amorphous InGaZnO4 surface with an OH density of 6.9 nm⁻², reaction O-H* + Ta(NMe2)5 → O-Ta(NMe2)4* + HNMe2 (first ligand exchange), 1.16 nm² surface cell by rev-vdW-DF2//r2SCAN+rVV10 (remark: r2SCAN+rVV10 missed its lab check on barriers; a barrierless path may exist; crowded by its periodic images; one patch of a glass that a learned potential made; other bonds change too; the saddle may be that of another motion) => backward barrier from the adsorbed products 1.34 eV
elementary step CoH(PF3)4* → Co(PF3)4* + H* on CoSi(100) (Co/Si termination, N(CH3)2 precoverage 2.6 nm⁻²), surface cell area 1.56 nm² by rev-vdW-DF2 (remark: this method missed its lab check on clean surfaces' barriers) => E_TS relative to the gas-phase reactant -0.12 eV
hydrolysis of the W–O bond in the WO3 cluster model WO2(OH)-OWO2OH by H2O in aqueous solution, hydrolyzed in pure water, 4 more waters included explicitly by LC-ωPBE-D3(BJ)/SMD//B3LYP-D4 (remark: this method missed its lab check; the metal has fewer neighbors than in many solids, so may react far more easily than its film; the metal may hold too few waters; ωB97M-V's barriers on metals are below measured ones; forms with a further bridge, which can be much lower, were left out) => effective activation Gibbs energy at 25 °C (maximum rise above the lowest preceding minimum, reactants included) 43.6 kJ mol⁻¹, log10 k (Eyring, per bond, k in s⁻¹, 25 °C, pure water) 5.2
m-hafnium oxide, complex formed by Nb substituting for Hf and interstitial O (Nb_Hf–O_i), charge 0, spin 1/2, about C1 symmetry, nucleus: Hf with 8 O at 2.06 to 2.34 Å, 2.11 Å from the atom with the most spin by r2SCAN on HSE06 geometries (remark: this charge is never the stable one; the isotropic part lacks core polarization) => isotropic hyperfine coupling constant of ¹⁷⁷Hf -25.4 MHz, dipolar ¹⁷⁷Hf hyperfine coupling constant T (A∥ = a_iso + 2T) -0.60 MHz
surface reaction SiH4_ads → SiH3_ads + H_ads on Rh(111) with 11.9 × 10¹⁴ cm⁻² of preadsorbed F, surface cell area 1.01 nm² by RPBE//rev-vdW-DF2 (remark: an adsorbed state may be short-lived) => reverse barrier referenced to the products adsorbed separately 0.22 eV
amorphous oxide of Ga and Zn in the atomic ratio 2:1, O atom (bonded to 3 Ga; 3.33 Å from the defect) at an O vacancy (charge +2; the missing O was bonded to 2 Ga and 1 Zn; nearest metals Ga at 1.9 Å, Ga at 2.1 Å, Zn at 2.5 Å, Ga at 3.4 Å and Ga at 3.5 Å) by r²SCAN (remark: such values missed their lab check; a learned potential made the glass) => C_Q(¹⁷O) 4.53 MHz, quadrupolar asymmetry 0.41
the reaction Al(acac)(CH3)2* → Al(CH3)2* + acac* on Al-terminated Ni2Al3(10-11), acac: acetylacetonate by optB88-vdW//rev-vdW-DF2 (remark: this method puts whole depositions too far uphill) => ΔE_r (each adsorbed species calculated separately) 0.67 eV
amorphous phase of In-Ga-Zn-O with 1:2:1 cation stoichiometry, In atom (bonded to 5 O; 3.59 Å from the defect) at an O vacancy (charge 0; the missing O was bonded to 2 Ga and 1 Zn; nearest metals Ga at 1.6 Å, Ga at 1.9 Å, Zn at 2.6 Å, Ga at 3.0 Å and Ga at 3.1 Å) by HSE06 on r2SCAN geometries (remark: such values missed their lab check, which had only other elements; a learned potential made the glass) => quadrupole coupling constant C_Q of ¹¹⁵In -71 MHz
CpZr(NMe₂)₃ on bare Ru(0001), undissociated, 0.99 molecules/nm² by r2SCAN+rVV10 (remark: partly dissociated, with a bond stretched by over 18%) => Bader charge on the adsorbate (net, positive for electron loss) -0.33 e
CH2CHCCH_ads on iridium (100) by r2SCAN+rVV10//rev-vdW-DF2 (remark: the same calculation in rev-vdW-DF2 missed its lab check) => adsorption energy, with more negative values meaning stronger binding -5.01 eV, formation energy referenced to gas-phase CH4 and H2 2.62 eV
the reaction Mo(N(CH3)2)4* → Mo(CH3NCH2)(N(CH3)2)3* + H* on Si-terminated tetragonal MoSi2(112) by rev-vdW-DF2 => imaginary frequency of the transition state (magnitude, rigid slab) 765 cm⁻¹, net Bader charge of the adsorbate at the transition state -1.06 e, E_ZPE(TS) − E_ZPE(IS) -0.15 eV
OH-terminated α-cristobalite SiO2(101) with 4.9 single Si-OH groups per nm², band of the Si-O stretch of OH bonded to Si (mixed with the bend of OH bonded to Si; motion of the slab's own bonds; 6 modes per cell) at the reacting site before the step O-H* + SiMe2(NMe2)2 → O-SiMe(NMe2)2* + CH4, cell area 1.6 nm² by r2SCAN+rVV10 (remark: such values missed their lab check in r2SCAN+rVV10) => lowest harmonic frequency in the band 890 cm⁻¹, highest harmonic normal-mode frequency within the band 957 cm⁻¹, harmonic wavenumber ν̃ probed by a surface-normal electric field 924 cm⁻¹, harmonic wavenumber ν̃ probed by an in-plane electric field 911 cm⁻¹